DFT results

Crystal  Case  Method  Remark  Stable charge q for E_V ≤ E_F ≤ E_C of Ge [e]
near-interface O interstitial in GeO₂/Ge(001)  7.6 Å into the Ge from interface 1, bonded to 2 Ge at charge 0  DFT-HSE06  one site in one model; shallow levels aren't counted  0.00